Computed values

aluminum nitride, point defect W_Al, charge +2, spin 1/2, about Cs symmetry, nucleus: Al with 4 N at 1.85 to 1.94 Å, 3.21 Å from the atom with the most spin, mean of 2 alike | hybrid DFT (HSE06) | e²qQ/h of ²⁷Al: 7.59 MHz | η_EFG: 0.51 | spin density integrated over the atom's Voronoi cell: 0.009 electrons | integrated s spin density inside the atomic PAW sphere: 0.003 electrons | net p-electron spin within the atom's projector augmented-wave sphere: 0.005 electrons | integrated d spin density inside the atomic PAW sphere: 0.001 electrons
alpha-Al2O3 (R-3c), Pd on Al's site, charge -2, spin 1/2, about C1 symmetry, nucleus: Al with 6 O at 1.82 to 2.07 Å, 2.8 Å from the atom with the most spin | DD-PBE0 on HSE06 geometries | e²qQ/h of ²⁷Al: -3.37 MHz | spin density integrated over the atom's Voronoi cell: -0.001 electrons